Simulation summary

Task: estimate the rev-vdW-DF2 result for MoO2(acac)2 on O-precovered Mo(110) (9.1 O per nm²) (1.75 nm² cell, acac: acetylacetonate).
Answer: net Bader charge on the adsorbate -1.97 e, work function change on adsorption -0.90 eV and highest harmonic wavenumber of the adsorbate 3122 cm-1

Task: estimate the optB88-vdW//rev-vdW-DF2 result for the reaction AlCl3* → AlCl2* + Cl* on Al/Ni-terminated NiAl(110) precovered with 3.0 Me-amd per nm² (1.64 nm² cell, Me-amd: N,N'-dimethylacetamidinate) (remark: the same calculation in rev-vdW-DF2 missed its lab check on clean surfaces' barriers).
Answer: activation barrier from the adsorbed reactant 0.19 eV

Q: What does DFT (r2SCAN) give for an In atom (bonded to 6 O; 3.00 Å from the defect) at an O vacancy holding one H (charge -1; as H on metal; the missing O was bonded to 1 In and 2 Ga; nearest metals Ga at 1.6 Å, Ga at 1.6 Å, In at 2.3 Å, In at 3.4 Å and Ga at 3.6 Å) in amorphous In-Ga-O with In:Ga = 1:1 (remark: such values missed their lab check, which had only other elements; a learned potential made the glass; metals trap two of the electrons, and in HSE06 such forms are almost never as stable as charge +1)?
A: The quadrupole coupling C_Q of ¹¹⁵In is -235 MHz and the field-gradient asymmetry η is 0.38.

Task: estimate the HSE06 on r2SCAN geometries result for an O atom (bonded to 4 In; 2.74 Å from the defect) at an O vacancy (charge 0; the missing O was bonded to 4 In; nearest metals In at 1.9 Å, In at 2.3 Å, In at 2.6 Å, In at 2.6 Å and In at 2.8 Å) in a-In–Ga–Zn–O with cation ratio In:Ga:Zn = 3:1:1 (remark: such values missed their lab check; a learned potential made the glass; it may ionize in a larger cell).
Answer: quadrupole coupling C_Q of ¹⁷O 3.46 MHz

Q: What does DFT (r2SCAN) give for a missing O atom next to a Ge-on-Al substitution in α-alumina (total spin moment of 1 μB in the -2 charge state and 0 μB in the -3 charge state) (remark: the same atoms are lower as another defect; a lower electronic state was found; such energies were too low in their lab check)?
A: The vertical photoionization energy (electron release from charge -3) is 2.12 eV and the vertical emission energy if radiative (hole capture at charge -3) is 5.03 eV.

Task: estimate the DFT (r2SCAN) result for K diffusing interstitially in cubic scandium oxide (path: the lowest for long-range travel, charge +1) (remark: not checked against measurements).
Answer: migration barrier 1.94 eV

Q: What does r2SCAN+rVV10 give for the ligand transfer F* + In(CH3)3 → CH3* + InF(CH3)2, which hands CH3 to a top Zr atom (originally bonded to 6 F) on (100)-oriented β-ZrF4 surface (1.54 nm² surface cell) (remark: this method missed its lab check on barriers; a lower path may exist)?
A: The activation barrier (from the adsorbed state) is 0.22 eV, the transition-state energy (relative to the separated reactants) is -0.95 eV and the reverse barrier (from the adsorbed products) is 0.09 eV.

Q: What does PBEsol with a finer k-mesh on r2SCAN+rVV10 geometries give for a Pt(110)/m-ZrO2(001) (P21/c)/Pt(110) capacitor under short-circuit boundary conditions (8-cation-plane film at the polar phase's lattice, twofold axis a ∥ the polar phase's long axis, fcc Pt strained to fit the film, abrupt single-domain) (remark: the same calculation in HSE06 missed its lab check; the electrode is strained by up to 5.3%; an electrode reconstructed)?
A: The electron barrier (mean of both interfaces) is 1.48 eV and the hole barrier (mean of both interfaces) is 2.17 eV.